Computed values

[EAM (force field)] Ag2 Al3 Co2 (Cm), (0 1 0) surface plane, 5.7 Å film: surface energy = 1.32 J/m2
[MACE-MPA-0 (machine-learned potential)] Mo2 Nb1 Ti1 (Imm2), (0 1 0) surface plane, 6.6 Å film: surface energy = 2.42 J/m2
[PBE] reidite (ZrSiO₄) (I4₁/a), (0 0 1) surface plane, 10.5 Å film (remark: doubtful: it includes the strain energy of another functional's geometry): surface energy = 0.85 J/m2
[PET-OMat-S (machine-learned potential)] Hf1 O4 V1 (Pc), (0 1 0) surface plane, 9.9 Å film: surface energy = 1.36 J/m2
[PW91] orthorhombic MoGe₂, (0 0 1) surface plane, 8.5 Å film (remark: doubtful: it includes the strain energy of another functional's geometry): surface energy = 2.20 J/m2
[PBE] L11 PtCu (R-3m), (10-10) surface, 3.9 Å film: surface energy = 1.73 J/m2
[MACE-MPA-0 (machine-learned potential)] Hf1 O4 Zr1 (Cmmm), (1 0 0) surface plane, 13.7 Å film: surface energy = 0.80 J/m2
[PBEsol] In1 N4 Sc2 Y1 (I-4m2), (1 0 0) surface plane, 6.9 Å film: surface energy = 1.08 J/m2